Calculated properties

At the r²SCAN level, orthorhombic Pb5SnFe6 (space group No. 44) shows a DOS near EF (about ±0.4 eV) of 0.544 states/eV per atom, a near-EF spin polarization of -25.67 %, a max. Γ phonon freq. (computed cell) of 227.6 cm-1, a maximum local spin moment of 2.827 μ_B and an energy relative to the composition-weighted average of FeSn and FePb in their P6/mmm forms of 2.636 meV atom⁻¹.
At the PBEsol level, Ta3GaC2 (space group P63/mmc) shows a DOS near EF (about ±0.4 eV) of 0.225 states/eV per atom, a GH of 158.7 GPa, an E_VRH of 391.3 GPa, an elastic stiffness coefficient c11 of 460.3 GPa, an elastic stiffness coefficient c12 of 136.4 GPa and an elastic stiffness coefficient c13 of 155.3 GPa.
According to rev-vdW-DF2, tetragonal In2Zn2Sc3Lu (space group No. 107) has a DOS near EF (about ±0.4 eV) of 0.694 states/eV per atom.
According to WC, cubic copper germanide (space group No. 221) has a DOS near EF (about ±0.4 eV) of 0.313 states/eV per atom.
According to rVV10, ZrMoTe4 (space group Pmmn) has a DOS near EF (about ±0.4 eV) of 0.757 states/eV per atom, a GH of 16.79 GPa, an E_VRH of 43.82 GPa and a Voigt-Reuss-Hill Poisson ratio ν_VRH of 0.305.
According to WC, monoclinic Mo6Ta4TiZr (space group No. 12) (at 2.5 GPa) has a DOS near EF (about ±0.4 eV) of 1.012 states/eV per atom.
At the r2SCAN-L level, CuPt3Cd8 (space group Pm-3m) shows a DOS near EF (about ±0.4 eV) of 0.377 states/eV per atom and an energy relative to the composition-weighted average of PtCd2 and CuCd2 in their Fm-3m forms of 7.897 meV atom⁻¹.
At the r2SCAN+SOC level, monoclinic In4ScLuS8 (space group No. 12) (ε_biax = -3% in the (010) plane, all other strains zero) shows a DOS near EF (about ±0.4 eV) of 0.364 states/eV per atom, a strain energy Es of 19.05 meV atom⁻¹ and a mean in-plane normal stress in the tension-positive convention of -4.528 GPa.
According to PBEsol, SrRuO4F (space group C2/m) has a DOS near EF (about ±0.4 eV) of 0.501 states/eV per atom, a near-EF spin polarization of 43.40 %, a GH of 6.72 GPa, an E_VRH of 18.70 GPa, a maximum local spin moment of 0.403 μ_B and a Voigt-Reuss-Hill Poisson ratio ν_VRH of 0.391.
At the mBEEF level, monoclinic Hf2Mg (space group No. 12) shows a DOS near EF (about ±0.4 eV) of 0.601 states/eV per atom.
According to PBEsol, monoclinic In6Cd2ZnY3 (space group No. 12) has a DOS near EF (about ±0.4 eV) of 0.364 states/eV per atom, a GH of 41.98 GPa, an E_VRH of 104.4 GPa, a max. Γ phonon freq. (computed cell) of 183.9 cm-1, an energy relative to the composition-weighted average of YZnIn2 and YCdIn2 in their P4/mmm forms of 2.989 meV atom⁻¹ and a Voigt-Reuss-Hill Poisson ratio ν_VRH of 0.243.
At the HISS level, TaWMo2S8 (space group P3m1) (+1.5% biaxial strain in the (0001) plane, other dimensions held) shows a DOS near EF (about ±0.4 eV) of 0.150 states/eV per atom.